Compound, Symmetry, Case, Method, Result
gray antimony (Sb), -, +0.5% isotropic strain within the (11-20) plane, PBEsol, min. optical phonon freq. at Γ (imag. as negative) 92.13 1/cm
VYSe4, "I41/a, #88", -, r²SCAN, directional harmonic mean hole mass ⟨1/mh*⟩⁻¹ 1.131 m0